r2SCAN run on Fe3AlSi2 [P6/mmm] finished: average DOS within approximately ±0.4 eV of the Fermi level = 0.435 states/eV per atom, spin polarisation in the vicinity of the Fermi level = -34.70 %, maximum atom-resolved spin moment = 1.771 Bohr magnetons, local orbital moment on the most magnetic species = 0.047 Bohr magnetons
LDA run on YAuIn [P31m] finished: average DOS within approximately ±0.4 eV of the Fermi level = 0.447 states/eV per atom
r2SCAN run on SrY4Se5 [C2/m] finished: min. internuclear distance = 2.807 Å
HSE06 run on ScRh2NiB [P4/mmm], neutral Ni vacancy, 30-atom cell, from the pure elements (remark: doubtful: it includes the strain energy of another functional's geometry) finished: formation energy E_f = 1.28 eV
HSE06 run on In4Ga3As6Sb [R3m], neutral vacant Ga site (next to 3 As and 1 Sb), 42-site supercell, all Δμ = 0 relative to the elemental phases (remark: doubtful: it includes the strain energy of another functional's geometry) finished: formation energy E_f = 3.77 eV
HSE06 run on RbScTe2 [R-3m], Sb substituting for Te, 1 in 14 finished: calculated largest Eg near the Fermi energy = 1.335 eV, calculated occupied-unoccupied gap = 0.000 eV
r2SCAN run on Ba12Ni4SiO15 [C2] finished: maximum atom-resolved spin moment = 1.412 Bohr magnetons
PBEsol run on TiCo2Al5 [I4/mmm], Ni substituting for Co, 1 in 8 finished: substitution energy E_sub = -0.20 eV
PBEsol run on MgHfO3(10-11) [R-3], 4.4 Å thick film finished: specific surface energy = 0.91 J m-2
PET-OMat-S (machine-learned potential) run on TiNiAl6 [C2/m] (remark: without LO-TO splitting) finished: highest optical phonon frequency at Γ = 352 cm^-1
r2SCAN run on Ta2CN [Cmc2_1], substitutional S on the N site, 1 out of 8 finished: length of lattice vector a = 5.795 Å, length of lattice vector b = 6.023 Å, unit-cell edge length c = 5.221 Å, avg. dopant–NN distance (6 neighbors) = 2.381 Å, relative change in volume per atom = 2.644 %
HSE06 run on Sr2Pt3ZnGe4 [P-4m2], substitutional Co on the Pt site (4-fold site), x_Co = 6.67% finished: average DOS within approximately ±0.4 eV of the Fermi level = 0.337 states/eV per atom
HSE06 run on In2Al4P5As [P3m1], neutral Al vacancy (site 3 of 4), 48-atom cell (remark: doubtful: the moment doesn't fit the electron count, so bands are partly filled on this k-mesh) finished: calculated largest Eg near the Fermi energy = 0.634 eV, calculated occupied-unoccupied gap = 0.000 eV, total spin moment per cell = 2 Bohr magnetons, maximum atom-resolved spin moment = 0.327 Bohr magnetons
HSE06 run on Cu2GeS3 [Imm2], substitutional Bi on the Cu site, 1 out of 10 finished: average DOS within approximately ±0.4 eV of the Fermi level = 0.024 states/eV per atom
MS-B86bl run on Y2O2BrI [P4mm], neutral Br vacancy, 48-atom cell, from the pure elements (remark: doubtful: it includes the strain energy of another functional's geometry) finished: formation energy E_f = 3.64 eV
r2SCAN run on TiMo3N4 [P6_3/mmc], substitutional C on the N site (next to 6 Mo), x_C = 12.5% finished: average DOS within approximately ±0.4 eV of the Fermi level = 0.414 states/eV per atom
LDA run on BaScSi [P4/nmm], Pb substituting for Si, 1 in 8 finished: average DOS within approximately ±0.4 eV of the Fermi level = 0.855 states/eV per atom
PBEsol run on LaNi2Zn5, (010) film, about 7 Å thick (on the ordered crystal's own axes) finished: length of lattice vector a = 3.839 Å, length of lattice vector b = 9.179 Å, average distance from each atom to its closest neighbor = 2.465 Å, separation of the outermost nuclei along the surface normal = 5.993 Å
r2SCAN+D3(BJ)-ATM+SOC run on Sc3SiSe2(100) [Immm], 7.6 Å thick film finished: work function φ = 3.59 eV
vdW-DF-cx run on NaZnCdInS4 [Cm] finished: V/N = 24.1 Å^3/atom
r2SCAN run on Zn2GeTe4 [I-42m], (101) surface, 10.6 Å film finished: specific surface energy = 0.27 J m-2
PBEsol run on ScSi2NbO8 [I-4], substitutional Bi on the Si site (site 2 of 2), 1 out of 4 (remark: doubtful: the moment doesn't fit the electron count, so bands are partly filled on this k-mesh) finished: total spin moment per cell = 0.532 Bohr magnetons, maximum atom-resolved spin moment = 0.070 Bohr magnetons
HSE06 run on Mn2Ga5, (100) thin film, about 9 Å thick, with indium in place of the outermost gallium finished: average DOS within approximately ±0.2 eV of the Fermi level = 0.269 states/eV per atom, spin polarisation in the vicinity of the Fermi level = -12.41 %, maximum atom-resolved spin moment = 3.807 Bohr magnetons
HSE06 run on Ba4SbTe2Br(100) [I4/mmm], 10.3 Å thick film finished: specific surface energy = 0.27 J m-2
PBEsol run on In5P2As3 [I-4m2] (remark: without LO-TO splitting) finished: highest optical phonon frequency at Γ = 309 cm^-1
LDA run on 6R-TaS2, substitutional Fe on the Ta site (site 1 of 2), 1 out of 8 finished: average DOS within approximately ±0.4 eV of the Fermi level = 0.457 states/eV per atom
vdW-DF2 run on Ag5Cu [Amm2] finished: average DOS within approximately ±0.2 eV of the Fermi level = 0.277 states/eV per atom
PBEsol run on InTe-II, substitutional Ge on the In site, 1 out of 16 finished: average DOS within approximately ±0.4 eV of the Fermi level = 0.420 states/eV per atom
HSE06 run on YScRuAg(110) [P4mm], 4.7 Å thick film finished: calculated energy gap = 0.00 eV
HISS run on CoPt3Se8 [R-3m], isolated sheet, thickness of 2 layers finished: work function φ = 6.21 eV
r2SCAN+SOC run on Pt7Pd [Fm-3m], Ag substituting for Pt (next to 12 Pt), 1 in 28 finished: average DOS within approximately ±0.4 eV of the Fermi level = 1.347 states/eV per atom
r2SCAN run on Mg4HfAg5 [P4/mmm], (101) surface, 12.5 Å film finished: work function φ = 3.86 eV